Computed values

At the RPBE//rev-vdW-DF2 level, RuCl2(CO) adsorbed on Ru(0001) with an N precoverage of 5.9 nm⁻² (A = 1.02 nm²) (remark: the same calculation in rev-vdW-DF2 missed its lab check on clean surfaces; the layer rearranges into a higher form than its reference, and a lower one may exist; an adsorbed state may be short-lived) shows an adsorption energy relative to that on the clean surface (positive = destabilized) of 1.04 eV.

According to r2SCAN+rVV10//rev-vdW-DF2, BH2(ads) on (CH3)3CN-precovered Mo(110) with a (CH3)3CN areal density of 1.7 × 10^14 cm⁻² (A = 1.75 nm²) (remark: the same calculation in rev-vdW-DF2 missed its lab check on clean surfaces; the clean surface's cell may differ in width) has an adsorption energy relative to that on the clean surface (positive = destabilized) of -0.11 eV.